Calculated properties

tetragonal ordered TiFePtGa$_{0.5}$Al$_{0.5}$ (P$\bar{4}$m2) / r²SCAN / field gradient Vzz (Fe) -0.91 ×10²¹ V/m² / field gradient's asymmetry (Fe) 0.03 / field gradient Vzz (Ga) -0.27 ×10²¹ V/m² / field gradient's asymmetry (Ga) 0.80 / quadrupole coupling size (Ga) 1.12 MHz / highest NQR line (Ga) 0.617 MHz
orthorhombic Ti$_{2}$Pd$_{3}$Pt intermetallic (Cmmm) / r²SCAN / plasma frequency 3.44 eV / rms Fermi velocity 3.82 ×10⁵ m/s / resistivity times mean free path 18.1 ×10⁻¹⁶ Ω m² / lowest plasma frequency 2.80 eV / highest plasma frequency 4.22 eV / resistivity times mean free path along best axis 12.4 ×10⁻¹⁶ Ω m²